According to HSEsol, the Ir-Cu-Al compound IrCu4Al2 [R-3m, #166] has a volume of 12.9 Å³ per atom.